{"compound": "wurtzite AlN alloyed with Li and V at 4.17% and 4.17% of the cation sites, respectively", "system": "no applied stress, one SQS realization with cell contents Al44Li2V2N48, uniformly poled (one domain)", "method": "r2SCAN+rVV10", "clamped-ion piezoelectric coefficient e33 [C m⁻²]": -0.47, "piezoelectric tensor component e33, internal-displacement contribution [C m⁻²]": 2.09, "elastic stiffness coefficient C33, clamped-ion contribution [GPa]": 454}